Compound  Symmetry  Case  Method  Remark  Result
amorphous multicomponent oxide with In, Ga and Zn cations in a mole ratio of 1:2:1  -  13 O atoms (those within 4 Å of the defect) at an O vacancy (charge 0; the missing O was bonded to 1 In, 1 Ga and 1 Zn; nearest metals Ga at 1.7 Å, Zn at 1.7 Å, In at 2.9 Å, Ga at 3.1 Å and Ga at 3.2 Å)  r2SCAN  not checked against measurements; a learned potential made the glass; includes a lasting rearrangement of the glass  average initial-state O 1s core-level binding energy shift relative to the same atoms in the defect-free structure 0.04 eV
H-terminated Ge(111) (one H per surface Ge atom)  -  etch step Cl2(g) → Cl (on a further Ge) + Cl (on the site's neighbour Ge), with the surface's Ge-Ge and Ge-Ge parted, and Ge-H formed (the first reaction of Cl2 near the Ge-Ge back bond of (*Ge)3GeH), cell area 1.25 nm²  RPBE//r2SCAN+rVV10  r2SCAN+rVV10 missed its lab check on barriers; a lower path may exist; another bond may react more easily  forward barrier from the adsorbed state 0.51 eV; energy of the transition state with respect to the infinitely separated reactants 0.63 eV; ΔE‡_rev 1.22 eV; overall reaction barrier, taken as the greatest climb from any state to one after it 0.63 eV
reaction SiH3Cl* → SiH2Cl* + H* on Si-terminated MnP-type RhSi(011) (axes b < a < c) precovered with 4.4 PF3 per nm²  -  supercell area of 1.58 nm²  r2SCAN+rVV10//rev-vdW-DF2  the same calculation in rev-vdW-DF2 missed its lab check on clean surfaces' barriers; an adsorbed state may be short-lived; the top lies below the separated reactants or products  reaction barrier measured from the adsorbed reactant -0.04 eV
a parallel bilayer of GaSe-type AlTe in AbbA BccB stacking  -  sites lettered from the bottom, anions in capitals  optB86b-vdW  not checked against measurements; sensitive to the choice of valence shells  spacing of the atomic planes bounding the van der Waals gap 3.474 Å
the reaction Si2H6* → SiH3SiH2* + H* on Si-terminated PtSi(011) (axes b < a < c) precovered with 5.1 F per nm²  -  1.58 nm² cell  RPBE//rev-vdW-DF2  -  transition-state energy relative to the separately adsorbed products 0.33 eV
the reaction Ni(CH2CHCH2)2* → Ni(CH2CHCH2)* + CH2CHCH2* on Al-terminated Ni2Al3(10-11)  -  -  rev-vdW-DF2  this method puts whole depositions too far uphill  reaction energy E$_{rxn}$, non-interacting separate adsorbates -0.89 eV
gaseous La(NH2)(OEt)2  -  name: amidodiethoxolanthanum  ωB97X-D3(BJ)  -  internuclear separation R(La–N) 2.316 Å; center-to-ligand La-O separation 2.193 Å; N-La-O bond angle 114 °; O–La–O valence angle 121 °
lead zirconate titanate 50/50  R3m, No. 160  Pd-on-Pb substitution, 3a site, 9-fold coordinated by O, average neighbour distance 2.77 Å, with elemental reservoirs  HSE06  a lower state may be missing; a hybrid suits this metal reservoir poorly; not checked against measurements  E$_{form}$ (E$_F$ at midgap) 1.75 eV; defect charge state q (E$_F$ at midgap) 0.00 e; charge-state +2 formation energy (E$_F$ at the VB maximum) 0.64 eV; charge-state +1 formation energy (E$_F$ at the VB maximum) 1.17 eV; charge-state 0 formation energy (E$_F$ at the VB maximum) 1.75 eV; charge-state -1 formation energy (E$_F$ at the VB maximum) 4.14 eV
unmodified rhodium (111)  -  ordered monolayer of the amine C6H7N (R-NH2 → RNH2*, R = phenyl), packing density 4.02 molecules/nm², 2 per supercell  rev-vdW-DF2  this kind of calculation missed its lab check; such changes were mostly too negative  ΔΦ -2.47 eV
a-GeS$_2$  -  reaction S-S + HBr → S-Br + H-S of one molecule with one S-S bond, at one 2.06 Å bond picked for a low transition state, with the attacked S bonded to 1 S and 1 Ge, and the leaving S to 2 S at an angle of 107° to the bond  transition-state theory on r2SCAN+rVV10  not checked against measurements; a learned potential made the glass; the highest of 3 saddles; a higher saddle may lie on the way; no tunnelling or back reaction  lg A at 25 °C (prefactor A in s⁻¹, incl. ZPVE contribution) 12.3; log10 rate coefficient (s⁻¹, molecule already at the bond, 400 °C) 3.5; log10(r/s⁻¹) for the per-bond rate r at 400 °C and an equilibrium gas pressure of 1 bar -1.3; lg A at 400 °C (prefactor A in s⁻¹, incl. ZPVE contribution) 12.4; log10 rate coefficient (s⁻¹, molecule already at the bond, 900 °C) 7.3; log10(r/s⁻¹) for the per-bond rate r at 900 °C and an equilibrium gas pressure of 1 bar 1.7
amorphous ZrF$_4$  -  ligand transfer F* + AlCl(CH3)2 → Cl* + AlF(CH3)2, which hands Cl to a top Zr atom (originally bonded to 6 F), 1.39 nm² supercell  RPBE//r2SCAN+rVV10  r2SCAN+rVV10 missed its lab check on barriers; a higher saddle may lie on the way; a lower path may exist; a more strongly bound state lies off this path; one site of one small amorphous model  effective activation energy E$_a$,eff (largest uphill climb from any state to a later one, desorption included) 0.34 eV
Y$_2$O$_3$(111) (bixbyite, clean surface)  -  F atom (in C5HF6O2; bonded to C; one of 5 alike) of reacted hexafluoroacetylacetone (enol) (split into C5HF6O2 (on Y) and H (on O)), surface coverage 0.52 nm⁻²  HSE06 ΔSCF on r2SCAN+rVV10 geometries  its lab check passed, but had no case like this; other products may be lower  binding energy E$_b$ of the fluorine 1s level with respect to the vacuum level of the surface without adsorbates (calibrated to one measured line) 694.23 eV
indium gallium zinc oxide  P2/m, No. 10  Li-F pair (Li$_\text{Zn}$–F$_\text{O}$), no cation disorder, O site with first shell of 3 In + 1 Zn at mean distance 2.12 Å, net spin moment 2 μB in charge state +2 and 1 μB in charge state +1  HISS  from an extrapolated curve; such barriers missed their lab check, and real ones can be far lower  classical thermal barrier for electron capture from the 1D configuration-coordinate model, starting charge state +2 0.82 eV; Marcus barrier for conduction-band electron capture by the +2 charge state 1.01 eV; Marcus-theory energy barrier to hole capture, initial charge +1 0.15 eV
Si vacancy near the Si/Si$_{0.75}$Ge$_{0.25}$(001) interface, with the Si pseudomorphic  -  7.6 Å from interface 1 on the Si$_{0.75}$Ge$_{0.25}$ side, at a site with 1 Ge and 3 Si nearest neighbours  r2SCAN  one site in one model; the same calculation in HSE06 missed its lab check  trap energy E$_T$ − E$_V$ for the -1/-2 transition, with respect to the Si$_{0.75}$Ge$_{0.25}$ valence band 0.63 eV
Ti2N  P42/mnm  interstitial Br, another low site, Br takes a site of N and pushes that atom out, Br next to 6 Ti, host N displaced off the lattice sites, 0.04 Å from the nearest ideal N site  r2SCAN  -  QTAIM atomic charge q(Br) -1.48 e; Br Bader volume 20.3 Å^3
P42/nmc Hf$_{0.5}$Zr$_{0.5}$O$_2$ containing 3.12 cation% Mg, compensating O vacancies on 1.56% and further uncompensated O vacancies on 1.56% of the O sites  -  cell and ions relaxed to zero stress, single Zr$_{16}$Hf$_{15}$MgO$_{62}$ SQS cell  r2SCAN+rVV10  -  average Bader charge of Mg 1.77 e; average Bader charge of Hf 2.73 e; average Bader charge of Zr 2.62 e; average Bader charge of O -1.37 e
Zn solute at the (11-21)[1-100] STGB in hcp Ru  -  occupying Ru lattice sites, 4.77 solutes per nm²  LAK + Landauer transport  the same calculation in r2SCAN missed its lab check on pure metals' clean boundaries; the solute changed the boundary's structure; may not be converged  solute-induced increase in specific grain boundary resistance 0.229 fΩ m²; Sharvin-corrected specific resistance 0.626 fΩ m²; mean reflection coefficient for electrons 49.6 %; areal Landauer conductance 0.7926 ×10¹⁵ S/m²
otherwise H-covered Si(110)  -  band of the Sn-H stretch of SnH3 bonded to Si (one mode per cell) at the reacting site after the step SnH4(g) → SnH3* + H* (at two bonded surface atoms (bare Si and bare Si)), 1.3 nm² cell  r2SCAN+rVV10  the product may have lower forms  harmonic frequency ω 1927 cm^-1; anharmonic frequency (Morse estimate) 1862 cm^-1; vibrational wavenumber in the harmonic approximation with hydrogen exchanged for deuterium 1369 cm^-1
monoclinic ZrO2  P21/c  La on Zr's site next to Sc on Zr's site, charge -1, spin 1/2, about C1 symmetry, nucleus: La with 7 O at 2.25 to 2.48 Å, part of the defect, 2.37 Å from the atom with the most spin  r2SCAN on HSE06 geometries  this charge is never the stable one  integrated spin magnetization in the atom's Voronoi volume 0.024 electrons
the gas-phase protolysis SiHI2OH + H2O → SiI2(OH)2 + H2  -  -  ωB97M-V//ωB97X-D3(BJ)  -  Eckart transmission coefficient for the highest-energy transition state at 100 °C 4.7; Eckart transmission coefficient for the highest-energy transition state at 200 °C 2.3; Eckart transmission coefficient for the highest-energy transition state at 300 °C 1.7; Eckart transmission coefficient for the highest-energy transition state at 400 °C 1.5
TiSi  Pnma  W migration by the vacancy mechanism, on Ti's site, paired with a vacancy of Ti, axes b < c < a, rich limits set by the pure elements or spontaneous vacancies, ignoring other compounds  PBEsol on r2SCAN geometries  the same calculation in r2SCAN missed its lab check; diffusion in real samples may be far faster  Ti-rich activation energy for diffusion via equilibrium vacancies 7.29 eV; Si-rich activation energy for diffusion via equilibrium vacancies 5.58 eV
bond-breaking attack by aqueous HF, with H$_3$O⁺ present, on the Ti–O bond of the Ti-silicate model cluster Ti(OSiH$_3$)$_2$(OH)–OSiH$_3$  -  with 3 extra waters treated explicitly, 1 mol L⁻¹ preassembled etchant, metal first coordinates the incoming group  LC-ωPBE-D3(BJ)/SMD//B3LYP-D4  this method missed its lab check; in ωB97M-V/SMD it lies below a neighboring minimum, so is no barrier from that side; includes the metal's uptake of water; the metal may hold too few waters; forms with a further bridge, which can be much lower, were left out  Gibbs free energy change from the isolated reactants to the second transition state (hydrogen transfer) at 25 °C -26.7 kJ/mol
interstitial Mo in amorphous Y$_2$Si$_2$O$_7$  -  charge state q = +5, lowest-energy site per supercell, averaged over supercells  r2SCAN  a learned potential made the glass  Bader effective charge of Mo, positive for electron loss 2.62 e; N↑ − N↓ 1 Bohr magnetons
Mo$_3$Al  Pm-3n, No. 223  interstitial C diffusion  r2SCAN+rVV10 + harmonic transition-state theory on rescaled r2SCAN geometries and vibrations  not checked against measurements  log10 of the diffusion coefficient in m²/s at 100 °C -15.3; log10 of the diffusion coefficient in m²/s at 400 °C -11.6; log10 of the diffusion coefficient in m²/s at 800 °C -9.8; diffusion E$_a$ (local Arrhenius slope, 400 °C) 0.63 eV; log10 of the diffusion pre-exponential factor D$_0$ (m²/s) at 400 °C -6.8